Calculated properties

- tetragonal AgCuAl intermetallic (I4mm, No. 107): DFT (r2SCAN) electronic DOS in a window of about ±0.2 eV centered on the Fermi energy 0.212 states/eV per atom, mean magnitude of the group velocity on the Fermi surface 11.45 10⁵ m/s
- rhombohedral InSe (indium monoselenide) (R3m, No. 160), isolated sheet, 3-layer: PBE+D3(BJ) CBM effective mass 0.14 m_e